First-principles data

[PBEsol] AlCuNiMo (space group F-43m), on the lattice of TiNiCuAl: net magnetic moment = 0.19 μB per atom